DFT results

Ia-3 Y2O3(110) on Fm-3m PbS(110) | r²SCAN+rVV10 with HSE06 band edges (remark: this method missed its lab check) | conduction band step from the substrate to the film: 3.04 eV
Si₃Ge(110) [diamond structure (100)]/BiOF(001) interface | r²SCAN+rVV10 with HSE06 band edges (remark: this method missed its lab check) | conduction band step from the substrate to the film: -0.62 eV
Si(111)/BiPO₄(0001) interface | r²SCAN+rVV10 with HSE06 band edges | conduction band step from the substrate to the film: -1.43 eV
Ba₂PdF₆(100)/PbS(100) interface | r²SCAN+rVV10 with HSE06 band edges (remark: this method missed its lab check) | conduction band step from the substrate to the film: 0.71 eV
MgAl₂O₄(110)/BiInO₃(100) interface | r²SCAN+rVV10 with HSE06 band edges (remark: this method missed its lab check) | conduction band step from the substrate to the film: 2.67 eV
BiS₂(101̄)/SrHfO₃(010) interface | r²SCAN+rVV10 with HSE06 band edges (remark: this method missed its lab check) | conduction band step from the substrate to the film: -2.53 eV
PbS(100)/BiS₂(101̄) interface | r²SCAN+rVV10 with HSE06 band edges (remark: this method missed its lab check) | conduction band step from the substrate to the film: 0.05 eV
Bi₂O₃(010)/GdNbO₄(010) interface | r²SCAN+rVV10 with HSE06 band edges (remark: 4f levels left out; this method missed its lab check) | conduction band step from the substrate to the film: -0.62 eV
Li₂O(111)/GeSb₂Te₄(0001) interface | r²SCAN+rVV10 with HSE06 band edges (remark: this method missed its lab check) | conduction band step from the substrate to the film: 5.65 eV
P-3m1 SnSe2(0001) on I4/mmm Bi2O2Se(101) | r²SCAN+rVV10 with HSE06 band edges | conduction band step from the substrate to the film: -0.43 eV
R-3m GeSb2Te4(0001) on I4/mcm TlInTe2(100) | r²SCAN+rVV10 with HSE06 band edges (remark: this method missed its lab check) | conduction band step from the substrate to the film: 0.20 eV
Fm-3m K2Se(110) on Pnna BiTaO4(010) | r²SCAN+rVV10 with HSE06 band edges (remark: this method missed its lab check) | conduction band step from the substrate to the film: 0.77 eV
ZnSb(100)/Sb₂S₃(101) interface | r²SCAN+rVV10 with HSE06 band edges (remark: this method missed its lab check) | conduction band step from the substrate to the film: 0.49 eV
HfO₂(001) [Pbca]/Bi₄Si₃O₁₂(100) interface | r²SCAN+rVV10 with HSE06 band edges (remark: this method missed its lab check) | conduction band step from the substrate to the film: 0.33 eV